With DFT (r2SCAN), we obtain for Fe2Sc3Ga2O10 (R-3m) an atomic volume of 11.2 A^3/atom.